Simulation summary

BC₃V₆ (P2₁/m, monoclinic) by r²SCAN → ε2^inter(3 eV) 17, ε2^inter(5 eV) 12
CaIn₄O₈Sc (R3m, rhombohedral) by r²SCAN → ε2^inter(0.5 eV) 0.00, ε2^inter(0.75 eV) 0.00, ε2^inter(1 eV) 0.17, ε2^inter(1.25 eV) 4.1, ε2^inter(1.5 eV) 2.9, ε2^inter(2 eV) 0.44
Al₃LaY (Cmcm, orthorhombic) by r²SCAN → ε2^inter(3 eV) 10, ε2^inter(5 eV) 10
Ba3Au2As4 (C2/m) by r²SCAN+rVV10 → ε2^inter(0.5 eV) 44, ε2^inter(0.75 eV) 23, ε2^inter(1 eV) 10, ε2^inter(1.25 eV) 6.3, ε2^inter(1.5 eV) 8.4, ε2^inter(2 eV) 9.6
AsTe₄Y₅ (I4/mmm, tetragonal) by r²SCAN+rVV10 → ε2^inter(0.5 eV) 22, ε2^inter(0.75 eV) 12, ε2^inter(1 eV) 8.3, ε2^inter(1.25 eV) 8.6, ε2^inter(1.5 eV) 7.3, ε2^inter(2 eV) 5.5
Ca3Ga4Ge4 (Immm) by r²SCAN → ε2^inter(3 eV) 18, ε2^inter(5 eV) 5.7
CrIrBe4 (F-43m) by r²SCAN → ε2^inter(3 eV) 24, ε2^inter(5 eV) 9.4
HfNi₂ScSn₂ (P3m1, trigonal) by r²SCAN → ε2^inter(0.5 eV) 37, ε2^inter(0.75 eV) 12, ε2^inter(1 eV) 14, ε2^inter(1.25 eV) 9.1, ε2^inter(1.5 eV) 11, ε2^inter(2 eV) 23
TaTi₂W (Imma, orthorhombic) by r²SCAN → ε2^inter(3 eV) 17, ε2^inter(5 eV) 15
Sr2Pd3CuSi4 (P-4m2) by r²SCAN → ε2^inter(0.5 eV) 57, ε2^inter(0.75 eV) 48, ε2^inter(1 eV) 30, ε2^inter(1.25 eV) 23, ε2^inter(1.5 eV) 17, ε2^inter(2 eV) 9.4
Ir₃PtZr₄ (Pm, monoclinic) by r²SCAN → ε2^inter(0.5 eV) 67, ε2^inter(0.75 eV) 45, ε2^inter(1 eV) 31, ε2^inter(1.25 eV) 25, ε2^inter(1.5 eV) 21, ε2^inter(2 eV) 18
CuSr₂Zn₇ (P-4m2, tetragonal) by r²SCAN → ε2^inter(0.5 eV) 59, ε2^inter(0.75 eV) 42, ε2^inter(1 eV) 34, ε2^inter(1.25 eV) 33, ε2^inter(1.5 eV) 27, ε2^inter(2 eV) 13
Ru (P6₃/mmc, hexagonal) by r²SCAN → ε2^inter(0.5 eV) 157, ε2^inter(0.75 eV) 70, ε2^inter(1 eV) 53, ε2^inter(1.25 eV) 54, ε2^inter(1.5 eV) 60, ε2^inter(2 eV) 46
Co₄HfIr (F-43m, cubic) by r²SCAN → ε2^inter(0.5 eV) 119, ε2^inter(0.75 eV) 82, ε2^inter(1 eV) 64, ε2^inter(1.25 eV) 33, ε2^inter(1.5 eV) 35, ε2^inter(2 eV) 19
AlSn₃Sr (I4mm, tetragonal) by r²SCAN → ε2^inter(0.5 eV) 36, ε2^inter(0.75 eV) 15, ε2^inter(1 eV) 8.5, ε2^inter(1.25 eV) 9.9, ε2^inter(1.5 eV) 14, ε2^inter(2 eV) 24
AlLiPtSc (F-43m, cubic) by r²SCAN → ε2^inter(0.5 eV) 19, ε2^inter(0.75 eV) 7.0, ε2^inter(1 eV) 4.0, ε2^inter(1.25 eV) 2.8, ε2^inter(1.5 eV) 2.2, ε2^inter(2 eV) 2.3
CaGa₅Rh (P4/mmm, tetragonal) by r²SCAN → ε2^inter(3 eV) 13, ε2^inter(5 eV) 6.3
Ag₂In₃La₂ (C2/m, monoclinic) by r²SCAN → ε2^inter(3 eV) 10, ε2^inter(5 eV) 5.9
AlB₆Cr₂ (P6/mmm, hexagonal) by r²SCAN → ε2^inter(0.5 eV) 37, ε2^inter(0.75 eV) 30, ε2^inter(1 eV) 35, ε2^inter(1.25 eV) 36, ε2^inter(1.5 eV) 22, ε2^inter(2 eV) 19
CaSn₃ (Pm-3m, cubic) by r²SCAN → ε2^inter(3 eV) 6.4, ε2^inter(5 eV) 5.2
MgPd₂Sc₂ (P4/mbm, tetragonal) by r²SCAN → ε2^inter(3 eV) 9.5, ε2^inter(5 eV) 7.7
ScNbRuRh (F-43m) by r²SCAN → ε2^inter(0.5 eV) 91, ε2^inter(0.75 eV) 48, ε2^inter(1 eV) 35, ε2^inter(1.25 eV) 27, ε2^inter(1.5 eV) 28, ε2^inter(2 eV) 18
BaRhZn2 (R-3m) by r²SCAN → ε2^inter(0.5 eV) 43, ε2^inter(0.75 eV) 30, ε2^inter(1 eV) 22, ε2^inter(1.25 eV) 24, ε2^inter(1.5 eV) 19, ε2^inter(2 eV) 14
Ta3Ru5 (Pbam) by r²SCAN → ε2^inter(3 eV) 33, ε2^inter(5 eV) 18